[r2SCAN+rVV10 on rescaled r2SCAN geometries] RhSi (Pnma), H trapped at a vacancy of Rh, H next to 1 Rh and 1 Si (remark: not checked against measurements): binding energy of interstitial hydrogen to the vacancy excluding ZPE (positive for attraction) = 0.52 eV, energy released when the vacancy captures an interstitial H atom (positive if exothermic, with r²SCAN zero-point correction) = 0.48 eV